Computed values

HSE06@PBE predicts that a sheet of Zn2PCl (remark: doubtful) has an electron affinity of 3.6 eV.
PBEsol gives Al2InGa3As4N2 in Cm a mean distance from As to its 4 nearest neighbours of 2.473 Å and a mean distance from N to its 4 nearest neighbours of 2.016 Å.